* Zr6GeSb2 in P-62m, ordered P-62m structure with 42% unlike-atom pairs: AM05 (remark: doubtful: it includes the strain energy of another functional's geometry) energy relative to the P-62m order with 50% unlike pairs 77.23 meV/atom